DFT results

Crystal & Space group & Theory & Result \\
\hline
Sc$_{2}$H$_{2}$BrCl$_{3}$ & P3m1 & r2SCAN+SOC & valence-band spin-splitting energy 66 meV; spin splitting of the conduction band 0.00 meV \\
C6N3S2F8 & P-1 & r2SCAN+SOC & valence-band spin-splitting energy 0.00 meV; VB spin-splitting coefficient α 0.00 eV Å; spin splitting of the conduction band 0.00 meV; spin-splitting parameter α of the conduction band 0.00 eV Å \\
C$_{13}$H$_{12}$N$_{2}$O$_{4}$ & P2$_{1}$ & r2SCAN+SOC & valence-band spin-splitting energy 0.00 meV; spin splitting of the conduction band 0.00 meV \\
Ca$_{5}$In$_{2}$P$_{6}$ & Pbam & r2SCAN+SOC & valence-band spin-splitting energy 0.00 meV; VB spin-splitting coefficient α 0.00 eV Å; spin splitting of the conduction band 0.00 meV; spin-splitting parameter α of the conduction band 0.00 eV Å \\
Cs6Cl5F & C2/m & r2SCAN+SOC & valence-band spin-splitting energy 0.00 meV; VB spin-splitting coefficient α 0.00 eV Å; spin splitting of the conduction band 0.00 meV; spin-splitting parameter α of the conduction band 0.00 eV Å \\
BiZrSbO$_{6}$ & P$\bar{3}$1c & r2SCAN+SOC & valence-band spin-splitting energy 0.00 meV; VB spin-splitting coefficient α 0.00 eV Å; spin splitting of the conduction band 0.00 meV; spin-splitting parameter α of the conduction band 0.00 eV Å \\
K$_{2}$SO$_{3}$ & P$\bar{3}$m1 & r2SCAN+SOC & valence-band spin-splitting energy 0.00 meV; VB spin-splitting coefficient α 0.00 eV Å; spin splitting of the conduction band 0.00 meV; spin-splitting parameter α of the conduction band 0.00 eV Å \\
CsTlCl$_{2}$ & R$\bar{3}$m & r2SCAN+SOC & valence-band spin-splitting energy 0.00 meV; VB spin-splitting coefficient α 0.00 eV Å; spin splitting of the conduction band 0.00 meV; spin-splitting parameter α of the conduction band 0.00 eV Å \\
BiRhO3 & R3c & r2SCAN+SOC & valence-band spin-splitting energy 100 meV; spin splitting of the conduction band 0.00 meV; spin-splitting parameter α of the conduction band 0.12 eV Å \\
C$_{2}$HAg$_{2}$ClN$_{2}$S$_{2}$ & P2$_{1}$/c & r2SCAN+SOC & valence-band spin-splitting energy 0.00 meV; VB spin-splitting coefficient α 0.00 eV Å; spin splitting of the conduction band 0.00 meV; spin-splitting parameter α of the conduction band 0.00 eV Å \\
Ag$_{2}$CdPdCl$_{6}$ & P1 & r2SCAN+SOC & valence-band spin-splitting energy 9 meV; VB spin-splitting coefficient α 0.14 eV Å; spin splitting of the conduction band 0.00 meV \\
RbAg2F3 & Pmmn & r2SCAN+SOC & valence-band spin-splitting energy 0.00 meV; VB spin-splitting coefficient α 0.00 eV Å; spin splitting of the conduction band 0.00 meV; spin-splitting parameter α of the conduction band 0.00 eV Å \\
SnN$_{2}$I$_{2}$ & C2/m & r2SCAN+SOC & valence-band spin-splitting energy 0.00 meV; VB spin-splitting coefficient α 0.00 eV Å; spin splitting of the conduction band 0.00 meV; spin-splitting parameter α of the conduction band 0.00 eV Å \\
PtBrCl$_{3}$ & Cc & r2SCAN+SOC & valence-band spin-splitting energy 49 meV; VB spin-splitting coefficient α 0.13 eV Å; spin splitting of the conduction band 12 meV \\
SrCdP$_{4}$O$_{12}$ & P2$_{1}$/c & r2SCAN+SOC & valence-band spin-splitting energy 0.00 meV; VB spin-splitting coefficient α 0.00 eV Å; spin splitting of the conduction band 0.00 meV; spin-splitting parameter α of the conduction band 0.00 eV Å \\
Cs$_{2}$BaThSe$_{4}$ & P2/m & r2SCAN+SOC & valence-band spin-splitting energy 0.00 meV; VB spin-splitting coefficient α 0.00 eV Å; spin splitting of the conduction band 0.00 meV; spin-splitting parameter α of the conduction band 0.00 eV Å \\
BN & Fmm2 & r2SCAN+SOC & valence-band spin-splitting energy 0.00 meV; spin splitting of the conduction band 0.00 meV \\
K2NaBO3 & C2 & r2SCAN+SOC & valence-band spin-splitting energy 0.00 meV; spin splitting of the conduction band 0.00 meV \\
C$_{38}$H$_{32}$O$_{4}$Si$_{4}$ & P$\bar{1}$ & r2SCAN+SOC & valence-band spin-splitting energy 0.00 meV; VB spin-splitting coefficient α 0.00 eV Å; spin splitting of the conduction band 0.00 meV; spin-splitting parameter α of the conduction band 0.00 eV Å \\
CuGa(SO4)2 & C2/m & r2SCAN+SOC & valence-band spin-splitting energy 0.00 meV; VB spin-splitting coefficient α 0.00 eV Å; spin splitting of the conduction band 0.00 meV; spin-splitting parameter α of the conduction band 0.00 eV Å \\
Sn$_{3}$W(PO$_{4}$)$_{6}$ & R3 & r2SCAN+SOC & valence-band spin-splitting energy 7 meV; Δ$_{SO}$ (conduction band) 0.48 eV; spin splitting of the conduction band 10 meV; spin-splitting parameter α of the conduction band 0.09 eV Å \\
C$_{8}$H$_{12}$Ag$_{2}$N$_{4}$O$_{6}$S & C2/c & r2SCAN+SOC & valence-band spin-splitting energy 0.00 meV; VB spin-splitting coefficient α 0.00 eV Å; spin splitting of the conduction band 0.00 meV; spin-splitting parameter α of the conduction band 0.00 eV Å \\
C$_{18}$H$_{16}$O$_{5}$S & P$\bar{1}$ & r2SCAN+SOC & valence-band spin-splitting energy 0.00 meV; VB spin-splitting coefficient α 0.00 eV Å; spin splitting of the conduction band 0.00 meV; spin-splitting parameter α of the conduction band 0.00 eV Å \\
Cs2AuBr & P4/mmm & r2SCAN+SOC & valence-band spin-splitting energy 0.00 meV; VB spin-splitting coefficient α 0.00 eV Å; spin splitting of the conduction band 0.00 meV; spin-splitting parameter α of the conduction band 0.00 eV Å \\
Au$_{2}$SCl$_{2}$ & P$\bar{1}$ & r2SCAN+SOC & valence-band spin-splitting energy 0.00 meV; VB spin-splitting coefficient α 0.00 eV Å; spin splitting of the conduction band 0.00 meV; spin-splitting parameter α of the conduction band 0.00 eV Å \\
BaCaV$_{2}$O$_{7}$ & Pnma & r2SCAN+SOC & valence-band spin-splitting energy 0.00 meV; VB spin-splitting coefficient α 0.00 eV Å; spin splitting of the conduction band 0.00 meV; spin-splitting parameter α of the conduction band 0.00 eV Å \\
Rb2GeOSe2 & C2/m & r2SCAN+SOC & valence-band spin-splitting energy 0.00 meV; VB spin-splitting coefficient α 0.00 eV Å; spin splitting of the conduction band 0.00 meV; spin-splitting parameter α of the conduction band 0.00 eV Å \\
Cd$_{2}$InPaO$_{6}$ & R3 & r2SCAN+SOC & valence-band spin-splitting energy 22 meV; VB spin-splitting coefficient α 0.19 eV Å; spin splitting of the conduction band 0.00 meV \\
Li$_{3}$LuBr$_{6}$ & C2/c & r2SCAN+SOC & valence-band spin-splitting energy 0.00 meV; VB spin-splitting coefficient α 0.00 eV Å; spin splitting of the conduction band 0.00 meV; spin-splitting parameter α of the conduction band 0.00 eV Å \\
dolomite CaMg(CO$_{3}$)$_{2}$ & - & r2SCAN+SOC & valence-band spin-splitting energy 0.00 meV; VB spin-splitting coefficient α 0.00 eV Å; spin splitting of the conduction band 0.00 meV; spin-splitting parameter α of the conduction band 0.00 eV Å \\
RaLa$_{2}$PtO$_{5}$ & P4/mbm & r2SCAN+SOC & valence-band spin-splitting energy 0.00 meV; VB spin-splitting coefficient α 0.00 eV Å; spin splitting of the conduction band 0.00 meV; spin-splitting parameter α of the conduction band 0.00 eV Å \\
C$_{15}$H$_{14}$N$_{4}$O & P2$_{1}$ & r2SCAN+SOC & valence-band spin-splitting energy 0.00 meV; spin splitting of the conduction band 0.00 meV \\